We ran r2SCAN ΔSCF on an O atom (bonded to 2 Si at 1.64 to 1.66 Å with an angle of 134°; 5.3 Å into the amorphous SiO2 from the electrode's outer plane) in a stack of TaN(001)/a-SiO₂/TaN(001) MIM structure with 4.0 added oxygen atoms per nm² (remark: atoms' shifts narrowly missed their lab check; one small model of the interface; the shift's zero is unsure by a few tenths of an eV) and found that its O 1s XPS chemical shift referenced to the average binding energy of amorphous SiO₂ sites 3 to 5.5 Å from the metal is -0.03 eV. We ran HSE06 on Hg on Hf's site in monoclinic HfO2 [P21/c] (net spin 1 μB at charge +1 and 0 μB at charge 0) (remark: such values missed their lab check) and found that its 0 K emission peak width (FWHM) for capture of a CBM electron by the +1 charge state is 0.45 eV. We ran r2SCAN on Sb on Si's site in NiSi2 [Fm-3m] (remark: not checked against measurements) and found that its diagonal component of the isotropic elastic dipole tensor, P11 = P22 = P33 (positive for lattice expansion) is 14.3 eV. When an O atom (of a hydroxyl; neighbours In at 2.19 Å (which has 6 O), In at 2.20 Å (6 O); H at 0.983 Å; 0.98 Å from the defect) at interstitial H (charge +1; as a hydroxyl; nearest metals In at 2.4 Å, In at 2.8 Å, In at 2.8 Å, In at 2.9 Å and Ga at 3.0 Å) in amorphous In-Ga-Zn-O (In:Ga:Zn = 4:1:1) is calculated with LAK with a full core hole on r2SCAN geometries (remark: such values missed their lab check; a learned potential made the glass), the O K-edge XANES onset shift (same atom, with defect minus without) is 2.01 eV and the shift of the intensity-weighted mean energy of the O K-edge absorption vs. the same atom with the defect absent is 0.92 eV.